| crystal | space group | system | measured | method | remark | computed bandgap [eV] |
|---|---|---|---|---|---|---|
| cubic HfNb2O7 | No. 205 | at 6 GPa | - | DFT (PBEsol) | - | 4.2 |
| montroydite (mercuric oxide) | - | +2.25% shear deformation between [100] and [001] | unstrained HgO (montroydite, Pnma): band gap 1.9 eV | vdW-DF-cx | doubtful: it relaxed to a cell whose proportions differ from the given one's by over 8% | 0.4 |